Computed values

compound & symmetry & system & method & density of states within about 0.2 eV of the Fermi level [states/eV per atom] & mean Fermi velocity [10⁵ m/s] \\
\hline
WPd2Ag & P4/mmm & +1.5% biaxial strain in the (001) plane, other dimensions held & LDA & 0.475 & 5.459 \\